Simulation summary

DFT (PBE) predicts that 2H delafossite AuAlO$_2$ has a formation energy from the elements of -1.83 eV atom⁻¹.
DFT-LDA gives SnSi$_4$ in C2/m (remark: doubtful: it includes the strain energy of another functional's geometry) a formation energy from the elements of 0.09 eV atom⁻¹.